We ran r²SCAN+rVV10 on a neutral Te atom on P's site in H-covered GaP(001)-2×2 (a single H on every dimer, surface cell of 1.18 nm²) (remark: this method missed its lab check; includes a rearrangement of the surface) and found that its segregation energy from the ninth atomic layer to the top atomic layer (a covered site) (negative if favourable) is -0.84 eV.